Formula, Case, Theory, Remark, Energy relative to the wurtzite-type (B4) structure [meV per formula unit]
zinc blende ZnS, stress-free, PBEsol, not checked against measurements, -5.6
rock salt AlN with Li on 12.5% of the cation sites and P on 12.5% of the cation sites, "stress-free, one quasi-random Al36Li6P6N48 cell", r²SCAN, the same calculation in r2SCAN+rVV10 missed its lab check, 245.2
"GaN with dual cation substitution by Zn (6.25%) and W (2.08%) in the layered-hexagonal (h-BN-type) phase, layers held planar", "stress-free, one quasi-random Ga44Zn3WN48 cell", r2SCAN+rVV10, not checked against measurements, 429.7
layered hexagonal (held flat) Al0.75Sc0.25N with Ca on 2.08% of the cation sites and O on 2.08% of the anion sites, "stress-free, one quasi-random Al35Sc12CaN47O cell", r²SCAN, not checked against measurements, 131.3
rs-AlN with 8.33 cation% Ga and 8.33 cation% Gd, "stress-free, one quasi-random Al40Ga4Gd4N48 cell", LDA, the same calculation in r2SCAN+rVV10 missed its lab check, 317.1
planar-constrained hexagonal h-Zn0.67Mg0.33O doped with Ti on 4.17% of cation sites and charge-balanced by 4.17% cation vacancies, "stress-free, one quasi-random Zn28Mg16Ti2O48 cell", HSE06 on r2SCAN+rVV10 geometries, not checked against measurements, 19.2
"ZB Al0.75Sc0.25N:Si,C (4.17% of cations replaced by Si, 4.17% of anions by C)", "stress-free, one quasi-random Al34Sc12Si2C2N46 cell", PBEsol, not checked against measurements, 88.9
planar-constrained hexagonal h-ZnO doped with Y on 8.33% of cation sites and charge-balanced by 4.17% cation vacancies, "stress-free, one quasi-random Zn42Y4O48 cell", HSE06 on r2SCAN+rVV10 geometries, not checked against measurements, 122.3
rock salt ZnO with Li on 4.17% of the cation sites and compensating vacancies on 2.08% of the O sites, "stress-free, one quasi-random Zn46Li2O47 cell", r2SCAN+rVV10, this method missed its lab check, 117.8
sphalerite-structure BeO:Mg (16.7 at.% of cations), "stress-free, one quasi-random Be40Mg8O48 cell", HSE06 on r2SCAN+rVV10 geometries, not checked against measurements, 34.3
"cation-anion co-doped bulk Al0.75Sc0.25N in the graphite-like hexagonal phase (sheets held planar, Si replacing 8.33% of cations and C replacing 8.33% of anions)", "stress-free, one quasi-random Al32Sc12Si4C4N44 cell", PBEsol, not checked against measurements, 126.7
"cation-anion co-doped bulk Al0.75Sc0.25N in the graphite-like hexagonal phase (sheets held planar, Hf replacing 4.17% of cations and C replacing 4.17% of anions)", "stress-free, one quasi-random Al34Sc12Hf2C2N46 cell", r²SCAN, not checked against measurements, 113.0
zinc blende ZnO with S on 4.17% of the anion sites, "stress-free, Zn48O46S2 cell", HSE06 on r2SCAN+rVV10 geometries, not checked against measurements, 22.0
layered hexagonal (held flat) Al0.75Sc0.25N with C on 2.08% of the anion sites and O on 2.08% of the anion sites, "stress-free, one quasi-random Al36Sc12CN46O cell", r²SCAN, not checked against measurements, 122.8
layered hexagonal Zn0.67Mg0.33O (flatness imposed) with an S content of 8.33% on the anion sublattice, "stress-free, one quasi-random Zn32Mg16O44S4 cell", LDA, not checked against measurements, 98.5
zinc blende ZnO with Se on 8.33% of the anion sites, "stress-free, Zn48O44Se4 cell", r²SCAN, not checked against measurements, 21.1